First-principles data

| compound | space group | method | result |
|---|---|---|---|
| intermetallic Mg2ScPd3 | P4/mmm | BEEF-vdW | bulk modulus B0 92 GPa |
| Ni3Sn-type SnMn3 | - | r2SCAN | magnetic moment per atom 2.80 μ_B/atom |